compound	case	functional	remark	result
amorphous ternary oxide containing gallium and zinc in a mole ratio of 1 to 2	O atom (of a hydroxyl; neighbours Ga at 1.91 Å (which has 4 O), Zn at 2.02 Å (4 O); H at 0.984 Å; 0.98 Å from the defect) at interstitial H (charge +1; as a hydroxyl; nearest metals Ga at 2.5 Å, Zn at 2.5 Å, Zn at 2.8 Å, Ga at 3.0 Å and Zn at 3.3 Å)	r2SCAN meta-GGA	such values missed their lab check; a learned potential made the glass; includes a lasting rearrangement of the glass	¹⁷O C_Q 7.26 MHz; EFG tensor asymmetry 0.50
a-InGaZnO (In:Ga:Zn = 2:1:1)	O atom (bonded to 3 In; to 4 In without the defect; 3.09 Å from the defect) at an O vacancy holding two H (charge 0; as two H on metals; the missing O was bonded to 1 In, 2 Ga and 1 Zn; nearest metals Ga at 1.7 Å, Zn at 1.8 Å, In at 2.2 Å, Ga at 3.1 Å and In at 3.7 Å)	LAK on r2SCAN geometries	such values missed their lab check; a learned potential made the glass	¹⁷O C_Q 3.44 MHz